Within hybrid DFT (HSE06), rock-salt SrO (Fm-3m) (temperature: 300) is found to have a κ_ph at room temperature along the most thermally conductive direction, from the BTE at the HSE06 level of 11.64 W m⁻¹ K⁻¹, a mean phonon thermal conductivity κ_ph at room temperature for isotopically pure material (Boltzmann transport, HSE06) of 11.68 W m⁻¹ K⁻¹, a proportion of heat-carrying phonon scattering due to 4-phonon interactions at room temperature (Peierls-Boltzmann equation, HSE06 hybrid functional) of 12.4 %, a MFP below which phonons contribute 50% of κ_lat at room temperature (HSE06, BTE) of 70.2 nm, a BTE-calculated a-axis lattice thermal conductivity κ_L at room temperature at the HSE06 level of 11.64 W m⁻¹ K⁻¹ and a b-axis lattice thermal conductivity at room temperature (HSE06, phonon BTE) of 11.64 W m⁻¹ K⁻¹. Experiment gives it a thermal conductivity of 10 W/(m K) (ceramic, 298 K).
the (100) MgLi2GeTe4 surface (No. 82) was studied in r2SCAN+rVV10, where its surface energy σ equals 0.45 J m-2.